Compound  System  Functional  Remark  Ek of MgF₄ normal to the surface (t = 8.98 fs) [eV]  Ek of MgF₄ normal to the surface (t = 19.59 fs) [eV]  Ek of MgF₄ normal to the surface (t = 28.74 fs) [eV]  Ek of MgF₄ normal to the surface (t = 40.22 fs) [eV]  Ek of MgF₄ normal to the surface (t = 54.34 fs) [eV]
initially bare MgO(100), with O replaced by 2 F at 2.8 per nm²  recoil ejection of MgF4 from the surface, kick along the outward normal to the group MgF4 as a whole with ligands that it shared with its neighbours, which has 4 F-Mg bonds to the surface and whose Mg is outermost, 1.41 nm² cell at 0 K, one trajectory after a recoil of 17.76 eV  r2SCAN molecular dynamics  the fragment may still share charge with the slab where its flight was stopped  15.86  12.92  10.98  9.21  7.72